Computed values

We ran r2SCAN on the P interstitial in Ni₃Al (Pm-3m) (P at its preferred site, with 6 Ni in its coordination shell) (remark: run without spin, though r2SCAN would give the crystal moments) and found that its minimum P-Ni distance is 2.02 Å and its distance from P to the nearest ideal Ni lattice site is 1.76 Å.